When a neutral Cu interstitial in K2MgZnF6 (Fm-3m) (30-atom cell) is calculated with revPBE+D3 (remark: doubtful), the calculated maximum gap around the Fermi energy is 1.676 eV and the calculated E<sub>gap</sub> (HOMO-LUMO) is 0.140 eV.